First-principles data

monoclinic NaSrScMoO6 (Pc, #7) by HSE06 => theoretical min. direct gap 3.26 eV, theoretical band gap with SOC 3.23 eV
monoclinic SnMoO4F2 (P21/m, #11) by HSE06 => theoretical min. direct gap 4.48 eV, theoretical band gap with SOC 4.32 eV
rhombohedral Sn2W3O8 (R3m, #160) by HSEsol => theoretical min. direct gap 2.31 eV, theoretical band gap with SOC 2.30 eV, density 7.52 g cm⁻³, E_hull (compound itself excluded from the hull) 25 meV/atom
monoclinic PbB2O4 (P2/c, #13) by HSE06 => theoretical min. direct gap 5.02 eV, theoretical band gap with SOC 4.42 eV
Na2Ba2HgPo2Te (R-3m) by HSE06 => theoretical min. direct gap 1.74 eV
γ-Mg2GeO4 by HSE06 => theoretical min. direct gap 5.19 eV [measured: Mg2GeO4 (spinel, Fd-3m): optical gap 5.1 eV (film, spectroscopic ellipsometry)]
triclinic Dy2Ge3O9 (P-1, #2) by HSE06 (remark: 4f levels left out) => theoretical min. direct gap 5.28 eV
monoclinic RbY3Hf2O9 (P21, #4) by HSE06 => theoretical min. direct gap 5.31 eV